Calculated properties

compound	symmetry	theory	mean distance from the Ca site to its 3 nearest neighbours [Å]
CaPbCdO2Br2	Cm	HSE06	2.289
ZnCa2O2Br2	No. 12	r2SCAN	2.277